Calculated properties

MS1 predicts that a two-dimensional crystal of magnesium iodide (R$\bar{3}$m) (1L) has an ionization potential of 6.67 eV.

LDA predicts that the ordered In$_{0.5}$Al$_{0.5}$As$_{0.5}$Sb$_{0.5}$(110) surface (Pmn2$_1$) (11.2 Å thick film) has an ionization potential of 5.04 eV.

PBEsol gives the Ra$_2$SrPo$_3$(10$\bar{1}$0) surface (P$\bar{3}$m1) (8.7 Å thick film) an ionization potential of 4.26 eV.

r2SCAN+rVV10 gives a two-dimensional crystal of SrO$_4$Cl$_2$ (Ccce) (1L) an ionization potential of 4.93 eV.

r2SCAN gives the ordered Si$_{0.5}$Sn$_{0.5}$(100) surface (Pmna) (4.2 Å slab, dangling bonds saturated with H) an ionization potential of 5.13 eV.

mTASK predicts that a two-dimensional crystal of InSe$_3$ (P1) (number of layers: 2) (remark: doubtful) has an ionization potential of 5.11 eV.

r2SCAN+D3(BJ) gives a two-dimensional crystal of RhClI$_2$ (C2/m) (1L) an ionization potential of 6.01 eV.

PBEsol gives the RbKMgH$_4$(100) surface (I4mm) (10.1 Å thick film) an ionization potential of 3.52 eV.

HISS predicts that a two-dimensional crystal of NbMo$_2$Se$_6$ has an ionization potential of 6.08 eV.

HSE12 gives a (001) film of ScAlN2 (about 8 Å thick ({100} on the underlying cubic axes), with Ga for the outermost Sc) an ionization potential of 5.41 eV.

r2SCAN+D3(BJ)-ATM predicts that the AgCuAl$_2$S$_4$(100) surface (I$\bar{4}$2m) (13.3 Å thick film) has an ionization potential of 6.05 eV.

r2SCAN+D4 gives the beta-tellurium trioxide(10$\bar{1}$0) surface (4.3 Å thick film) (remark: doubtful: the cells may differ in a second way, such as a distortion that only some of them made, so their differences needn't come from the stated change) an ionization potential of 9.32 eV.

HSE06 gives the Ag$_2$GeTe$_3$(110) surface (Cmc2$_1$) (19.8 Å thick film) an ionization potential of 5.42 eV.

HSE06 gives the Zn$_6$S$_5$Se(10$\bar{1}$0) surface (P31m) (5.7 Å thick film) an ionization potential of 6.77 eV.

sX-LDA predicts that the RhSbS(001) surface (P2$_1$3) (9.0 Å thick film) has an ionization potential of 5.30 eV.

TM predicts that the (100) surface of HfZrN2O (I4mm) (4.0 Å film) has an ionization potential of 5.01 eV.

HSE06 gives the MgPbSSe(11$\bar{2}$0) surface (P$\bar{6}$m2) (10.0 Å thick film) an ionization potential of 5.52 eV.

r2SCAN+rVV10 gives the (001) surface of monoclinic GeO2 (P21/c) (7.0 Å film) an ionization potential of 8.08 eV.

BEEF-vdW predicts that the (11-20) surface of In4AlN3P2 (R3m) (3.7 Å film) has an ionization potential of 5.37 eV.

HSE06 gives the (010) surface of In2PSb (Cm) (10.9 Å film) an ionization potential of 5.19 eV.

rSCAN predicts that the MgPb$_2$SSe$_2$(010) surface (Imm2) (8.8 Å thick film) has an ionization potential of 4.46 eV.

HSE06+D3 gives a two-dimensional crystal of matlockite-type bismuth oxybromide (number of layers: 3) an ionization potential of 7.83 eV. As measured, BiOBr (P4/nmm) has an ionisation energy of 5.94 eV (as-prepared powder, UPS).

PBEsol predicts that the silver sulfide(100) surface (P2$_1$2$_1$2$_1$) (8.8 Å thick film) has an ionization potential of 5.50 eV.

r2SCAN predicts that a two-dimensional crystal of MnAs$_2$F$_{12}$ has an ionization potential of 8.62 eV.

r2SCAN gives the Cs$_3$H$_2$F(001) surface (Immm) (13.0 Å thick film) an ionization potential of 3.13 eV.

PBEsol gives Br$_{\mathrm{Se}}$ in a sheet of nickel diselenide (Br doping level: 5.56%) an ionization potential of 5.14 eV.

LDA gives a two-dimensional crystal of ZrSeHI (R3m) (1L) (remark: doubtful) an ionization potential of 4.40 eV.

mTASK predicts that the rocksalt potassium bromide(001) surface (Fm$\bar{3}$m) (16.4 Å thick film) has an ionization potential of 6.32 eV. In experiments on KBr (Fm-3m), the ionisation energy is 8.37 eV (photoelectric threshold).

LDA gives the Cs$_2$Al$_2$P$_2$S(010) surface (C2/m) (9.9 Å thick film) an ionization potential of 3.84 eV.

HSEsol gives the BeCd$_2$SeTe$_2$(100) surface (Imm2) (8.4 Å thick film) an ionization potential of 5.72 eV.

r2SCAN predicts that the Cd$_2$OS(010) surface (Cm) (5.8 Å thick film) has an ionization potential of 5.87 eV.

TASK predicts that the Ac$_2$S$_2$Te(11$\bar{2}$0) surface (P$\bar{3}$m1) (7.3 Å thick film) has an ionization potential of 3.95 eV.